Simulation summary

Compound	Symmetry	System	Method	Remark	Result
baddeleyite-type hafnium oxide	-	sulfur-strontium pair (S_{O}–Sr_{Hf}), charge +4, at a 3-fold site of O, C1 symmetry, local vibrational mode: the highest of 3, mainly a stretch of O-S	RPBE at r²SCAN's lattice	its lab check passed, but had no case like this	harm. freq. 906 cm^-1
reaction of H3O⁺(aq) with the SiO2 model cluster Si(OH)3-OSi(OH)3 that hydrolyzes the Si–O bond	-	associative attack at 1 molar etchant, with 2 more water molecules included explicitly	ωB97M-V/SMD//B3LYP-D4	this method missed its lab check; probably too high, as the hydronium must stay beside the bond	electronic energy of the reactant complex relative to the isolated reactants -49.3 kJ mol⁻¹; ΔEel(separated reactants → TS1, Si–O formation + H transfer) 18.0 kJ mol⁻¹; ΔE_elec of the intermediate (adduct) vs. separated reactants 14.5 kJ mol⁻¹; electronic energy ΔEel of the second TS (H transfer with rupture of the Si–O bond) referenced to the infinitely separated reactants 22.0 kJ mol⁻¹; electronic energy of the product complex relative to the isolated reactants -30.8 kJ mol⁻¹
S at the coincidence interface of Ru(0001) with Al-terminated α-Al2O3(0001)	-	one solute atom per 0.76 nm², matched at 3:1 surface cells, rotated by 30°, Al2O3 strained by -1.6% and -1.6%	RPBE	the same calculation in r2SCAN missed its lab check; an idealized interface, with no sites tried inside the Al2O3; the cell's two interfaces act on each other across the thin layer; a lower structure may exist	effect of solute on work of separation, per solute atom, Rice-Wang (positive = cohesion-enhancing, negative = embrittling), Ru-side fracture surface carrying the solute -2.86 eV
MgCu4In	F-43m	-	r²SCAN+SOC	not checked against measurements	AFS (sum of spin-up and spin-down) 35.3 Å⁻²; Fermi velocity averaged over the Fermi surface 8.31 ×10⁵ m/s; N(EF) 0.434 states/(eV atom)
aluminum	Fm-3m	stretched along [100], otherwise unconstrained	RPBE	the same calculation in r2SCAN missed its lab check; in r2SCAN an instability sets in before the peak	ideal tensile strength (ITS, first local maximum in true stress) 11.9 GPa
electron-attachment-induced fragmentation of vapor-phase InH2I into InHI⁻ and neutral H	-	-	r²SCAN-D4//ωB97X-D3(BJ)	not checked against measurements	0 K thermochemical limit for the reaction 0.54 eV
a-Al2O3 slab with 7.2 surface OH per nm²	-	reaction O-H* + Ru(tmm)(CO)3 → O-Ru(CO)3(tmm·H)* (Ru(tmm)(CO)3 = tricarbonyl(trimethylenemethane)ruthenium) at a full inhibitor layer of bis(dimethylamino)dimethylsilane (bound by SiMe2(NMe2)2 + H* → SiC4H12N* + C2H7N; 1.8 per nm²), in-plane cell area 1.11 nm², pressure of the gas 10 Pa	transition-state theory on HSE06-D3(BJ)//r²SCAN+rVV10	not checked against measurements; an unconfirmed saddle; one patch of a glass that a learned potential made; the product can fall back, so it assumes a further step that takes 1 s; the slab has a lower form; with estimated vibrations	log10 of the site-normalized net reaction rate in s⁻¹ at 150 °C, with competing channels neglected -24.6; log10 of the site-normalized net reaction rate in s⁻¹ at 250 °C, with competing channels neglected -22.6; log10 of the site-normalized net reaction rate in s⁻¹ at 350 °C, with competing channels neglected -21.2
Si(100)-(2×1) with the dangling bond of every dimer atom saturated by one H	-	Ga atom (bonded to H and 3 Cl) of intact adsorbed GaCl3, surface concentration Γ = 0.85 nm⁻²	r²SCAN on r²SCAN+rVV10 geometries	at best metastable, as a reacted form is lower	ground-state Bader charge of Ga 1.54 e; final-state Bader charge of Ga, including the core-hole charge 1.78 e; gain in QTAIM electron population of the adsorbate due to the core hole (exaggerates the charge transfer) 0.26
rutile-structured TiO2 with Ti-site co-substitution of 1 Ga and 1 Sb per 8-f.u. supercell	-	lowest-energy configuration found, zero stress, space group Imm2, ideal rutile axes a ≤ b	DFT (LDA)	the same calculation in r2SCAN+rVV10 missed its lab check; undoped rutile TiO2 comes out much too soft	soft-mode frequency (E ∥ a) 69 cm^-1; soft-mode frequency along the b axis 69 cm^-1; soft phonon frequency for polarization along c 112 cm^-1; soft-mode fraction of the ionic dielectric tensor component ε_ion,aa 0.29; soft-mode share of the b-axis lattice permittivity 0.29; soft-mode fraction of the ionic dielectric constant along c 0.63
scandium trialuminide	Pm-3m	substitutional silver impurity at the aluminum site (Ag_{Al})	optB86b-vdW on r²SCAN geometries	not checked against measurements	defect formation energy of dissolved Ag, chemical potentials fixed by bulk Ag and bulk Al 0.07 eV
charge-compensated Al-doped tetragonal Hf0.5Zr0.5O2 (P42/nmc) with Al on 6.25% of cation sites and vacancies on 1.56% of O sites	-	stress-free, Hf15Zr15Al2O63 SQS supercell, one configuration	DFT-r2SCAN	the same calculation in r2SCAN+rVV10 missed its lab check; the tetragonal cell is distorted, and is tetragonal only on average; the cell is held, and may deform if free; linear only in small fields; functionals disagree widely; the atoms moved further after the cell was relaxed, which leaves some stress	εr^S (static, mean) 44.7; lowest eigenvalue of the clamped static dielectric tensor 18.7; intermediate principal value of the clamped static dielectric tensor 32.5; maximum principal static dielectric constant, strain-clamped 82.8
the reaction Ta((CH3)3CN)(N(CH3)2)2* → Ta(N(CH3)2)2* + (CH3)3CN* on N-terminated ε-TaN(10-11)	-	-	r²SCAN+rVV10//rev-vdW-DF2	this method puts whole depositions too far uphill	energy of reaction with all species adsorbed separately 0.06 eV
AlSb	F-43m	slip by 1/2[1-10] on (111), in the shuffle set, with 2×10²⁰ free electrons per cm³	PBEsol on r²SCAN geometries	not checked against measurements	γ_usf with in-plane atomic positions held fixed and relaxation along the plane normal 767 mJ/m²
Pca2_1 ZrO2:(La,Ce) with 6.25% La and 3.12% Ce on the cation sublattice and 1.56% charge-compensating V_O on the O sublattice	-	zero external stress, one Zr29La2CeO63 SQS supercell, one domain, index 1 for the long axis and 3 for the polar axis, pointing along P relative to fluorite	DFT-PBEsol	not checked against measurements	elastic constant C44 74 GPa; elastic constant C55 67 GPa; elastic constant C66 98 GPa
the gas-phase oxidative addition CuI + SiH2Cl2 → Cu(SiH2Cl)ClI	-	-	PW6B95-D3(BJ)//ωB97X-D3(BJ)	the same calculation in ωB97M-V missed its lab check on transition metals' reaction enthalpies; a species has a lower, rearranged form; a species is a high-lying triplet, not what would really form	ΔHr(T = 298 K) 186.3 kJ mol⁻¹
cleavage of the Si–Si bond in the Si cluster model Si(SiH3)F2-SiH3 by aqueous F⁻	-	associative attack at 1 molar etchant, with 3 more water molecules included explicitly	LC-ωPBE-D3(BJ)/SMD//B3LYP-D4	this method missed its lab check; the change with temperature is unreliable	log₁₀(k_TST/s⁻¹) per bond (80 °C, [etchant] = 1 M) 0.5
the reaction Ni(dmap)2(g) + H2(g) → Ni(s) + 2 CH3CHCHN(CH3)CH3(g) + 2 H2O(g)	-	dmap: 1-dimethylamino-2-propoxide	optB88-vdW//rev-vdW-DF2	this method missed its lab check, putting depositions too far uphill	reaction energy from total electronic energies 0.36 eV; free energy of reaction, ΔGr, at 200 °C and a partial pressure of 1 bar for each gas -1.77 eV; free energy of reaction, ΔGr, at 300 °C and a partial pressure of 1 bar for each gas -2.21 eV; free energy of reaction, ΔGr, at 400 °C and a partial pressure of 1 bar for each gas -2.64 eV
β-silicon nitride	P6_3/m	silicon-vacancy pair (Si_{N}–V_{N}), charge -1, spin 1/2, on the N site with 3 Si at a mean 1.74 Å and the N site with 3 Si at a mean 1.74 Å, about C1 symmetry, nucleus: N with 3 Si at 1.72 to 1.77 Å, 1.77 Å from the atom with the most spin	DFT-HSE06	this charge is never the stable one	¹⁴N HFC principal value Aii (lowest in magnitude) 14.8 MHz; ¹⁴N HFC principal value Aii (second largest in magnitude) 15.0 MHz; A(¹⁴N) principal value (largest in magnitude) 24.6 MHz; core-polarization correction to the ¹⁴N Fermi-contact hyperfine coupling -2.87 MHz
zirconium	P6_3/mmc	silicon diffusing interstitially	optB86b-vdW on r²SCAN geometries	the same calculation in r2SCAN missed its lab check	highest saddle-point energy relative to the substitutional solute 1.88 eV
am-InGaZnO4	-	O atom (neighbours In at 2.10 Å (which has 5 O), In at 2.22 Å (6 O), In at 2.24 Å (5 O), In at 2.39 Å (6 O)), undefected host, quenched structure no. 2	HSE06 ΔSCF on r²SCAN geometries	not checked against measurements; a learned potential made the glass	oxygen 1s core-level binding energy minus its mean value in the film without defects 0.24 eV
gaseous AlMe2(vinyl)	-	name: dimethyl(vinyl)aluminium	B2GP-PLYP-D3(BJ)//ωB97X-D3(BJ)	not checked against measurements	vertical IE 9.76 eV; adiabatic ionisation potential (AIP) 8.85 eV
CH3C(CH)(O)O* → CH3C(O)O* + CH* on Ru(10-11)	-	-	rev-vdW-DF2	-	length of the breaking C-C bond at the TS 1.90 Å; rigid-slab imaginary frequency at the first-order saddle point, given as a positive number 439 cm^-1; q_ads(TS), net Bader charge -1.25 e; zero-point vibrational energy correction to the forward reaction barrier -0.05 eV
amorphous silicon nitride with 20 at.% incorporated H (SiN:H, simulated as Si44N62H26)	-	one CH4 molecule, static, min.-energy site, 1 cell, d(center–nearest atom) = 3.08 Å in pristine glass, min. contact d(H···H) = 2.53 Å	r²SCAN+rVV10	the glass is a bond-switching model	maximum guest harmonic frequency in the frozen-host approximation 3130 cm^-1; 2nd highest harmonic frequency from the guest-only partial Hessian 3120 cm^-1; ω_harm of the guest (3rd highest mode, fixed host) 3110 cm^-1; 4th highest harmonic normal-mode frequency of the gas species with the glass network fixed 2990 cm^-1; 5th highest harmonic normal-mode frequency of the gas species with the glass network fixed 1540 cm^-1; 6th highest harmonic normal-mode frequency of the gas species with the glass network fixed 1530 cm^-1
amorphous oxide with a metal composition of In:Ga:Zn = 1:2:1	-	O atom (bonded to 1 In, 1 Ga and 2 Zn; 3.97 Å from the defect) at an O vacancy holding one H (charge +1; as H on metal; the missing O was bonded to 1 In, 1 Ga and 1 Zn; nearest metals Ga at 1.7 Å, Zn at 1.9 Å, In at 2.9 Å, Zn at 3.5 Å and Ga at 3.5 Å)	DFT-r2SCAN	such values missed their lab check; a learned potential made the glass; includes a lasting rearrangement of the glass	¹⁷O quadrupole coupling C_Q (eQV_zz/h) 2.61 MHz; quadrupolar asymmetry parameter ηQ 0.27
SiH4 adsorbed on bare GaSb(110)	-	coverage 0.63 per nm², intact	r²SCAN+rVV10	this method missed its lab check	energy of adsorption, negative when adsorption is favorable -0.33 eV
the reaction H2* + F* → HF* + H* on Mo(110) precovered with 10.7 F per nm²	-	1.12 nm² cell	r²SCAN+rVV10//rev-vdW-DF2	not checked against measurements; an adsorbed state may be short-lived; the layer rearranges into a higher form than its reference, and a lower one may exist; the layer has a lower arrangement that the search missed	energy of reaction with all species adsorbed separately 0.35 eV
hexagonal gallium nitride	-	substitutional silicon impurity at the gallium site (Si_{Ga}), charge +1, atom: Ga with 4 N at 1.94 to 2.01 Å, 3.2 Å from the defect	r²SCAN ΔSCF	such values missed their lab check, which had only other elements	Ga 2p core-level shift relative to the perfect crystal 0.53 eV; initial-state term of ΔEB(Ga 2p) (defective minus perfect crystal) 0.52 eV; screening contribution to the Ga 2p binding-energy shift with respect to the pristine crystal 0.01 eV
the second transition state in the aqueous cleavage of the Si-Si bond of SiH(OH)-SiH2 in the ring SiH(OH)(SiH2)4 (a cluster model of amorphous silicon) by F⁻	-	3 further explicit waters, etchant at 1 mol/L, associative path; at this point: Si-Si breaks	B3LYP-D4/C-PCM	-	length of the Si–Si bond to the leaving group 3.150 Å; imaginary frequency (absolute value) 97 cm^-1
self-trapped holes (a peroxide at charge +2) in amorphous Ga2O3	-	on atoms within a few Å of an O site at the top of the valence band, originally bonded to Ga at 1.87 Å, Ga at 1.98 Å, Ga at 2.07 Å	DFT-HSE06	a learned potential made the glass; not checked against measurements, and a related check on crystals missed; a single hole may be bound too weakly; one site in one model	double donor level (2+/1+) below Ec 1.98 eV; donor level (1+/0) below Ec 2.41 eV; double donor level (2+/1+) above Ev 1.46 eV; donor level (1+/0) above Ev 1.03 eV
gas-phase reaction Ga(Me-amd)3 → Ga(Me-amd)2 + Me-amd	-	Me-amd: N,N'-dimethylacetamidinato	a collision-limit estimate on ωB97M(2)//PBE0-D3(BJ)	not checked against measurements	log10 of the upper-bound first-order rate constant (s⁻¹) in the high-pressure limit at 200 °C -19.9; log10 of the upper-bound first-order rate constant (s⁻¹) in the high-pressure limit at 300 °C -12.8; log10 of the upper-bound first-order rate constant (s⁻¹) in the high-pressure limit at 400 °C -7.8
aqueous cleavage of the Si-O bond of SiH-O at a corner of the cage Si4O6, whose other corners bear H (a cluster model of hydrogen silsesquioxane) by OH⁻	-	associative attack at 1 molar etchant, with 3 more water molecules included explicitly	ωB97M-V/SMD//B3LYP-D4	this method missed its lab check; rough, as its top isn't a saddle	gas-phase electronic contribution to the activation free energy at 25 °C -31.7 kJ mol⁻¹; continuum solvation contribution to the Gibbs energy of activation at 25 °C 10.1 kJ mol⁻¹; zero-point component ΔE_ZPE of the Gibbs activation energy at 25 °C 8.3 kJ mol⁻¹; thermal enthalpy contribution to the Gibbs free energy of activation at 25 °C -1.5 kJ mol⁻¹; entropic contribution (−TΔS‡) to the Gibbs free energy of activation at 25 °C 58.2 kJ mol⁻¹
zinc blende AlN doped with 25% In on the cation sites	-	stress-free, Al36In12N48 SQS supercell, one configuration	HSE06 on r²SCAN+rVV10 geometries	this method missed its lab check	calculated band gap (counting any defect levels) 3.48 eV